1. Al4GeSe3 (P-3m1, no. 164), (0001) surface: r2SCAN meta-GGA surface energy 0.0 J/m²
2. Hf2Zr2N5H (C2, no. 5), (103) surface: DFT (PBEsol) surface energy 1.4 J/m²